DFT results

[DFT-PBEsol] L12 ScAl₃(1 1 1) surface, 7.1 Å thick: E_vac − EF = 4.28 eV
[DFT (r2SCAN)] fluorite-type TiH₂(1 1 0) surface, 10.8 Å thick: average DOS within approximately ±0.2 eV of the Fermi level = 0.508 states/eV per atom
[DFT-PBEsol] TaC, thin (001)-oriented layer, about 9 Å thick, with titanium in place of the outermost tantalum: E_vac − EF = 4.13 eV
[DFT-PBEsol] Ru₄Co₃(112̄0) surface (R3̄m, no. 166), 5.2 Å thick: avg. NN distance rNN = 2.436 Å, z_max − z_min of the slab's atomic positions = 3.696 Å, min. internuclear distance = 2.414 Å